First-principles data

According to r²SCAN with HSE06 band edges, a dysprosium atom occupying a zinc lattice site in rhombohedral Zn3GaAlSe6 in R3 (growth conditions most conducive to defect formation) has a formation energy (charge +1, Fermi level at VBM) of 0.24 eV, a formation energy (charge -1, Fermi level at VBM) of 4.70 eV, a formation energy (charge -2, Fermi level at VBM) of 7.44 eV and a formation energy (charge -3, Fermi level at VBM) of 9.80 eV. At the r²SCAN with HSE06 band edges level, a nitrogen interstitial in monoclinic ScWN3 in P2_1/m (in equilibrium with the host's decomposition products) (remark: further charges may be stable) shows a formation energy (charge +3, Fermi level at VBM) of -1.31 eV, a formation energy (charge +2, Fermi level at VBM) of -0.20 eV, a formation energy (charge +1, Fermi level at VBM) of 0.70 eV, a formation energy (charge 0, Fermi level at VBM) of 2.21 eV, a formation energy (charge -1, Fermi level at VBM) of 4.49 eV and a formation energy (charge -2, Fermi level at VBM) of 7.62 eV.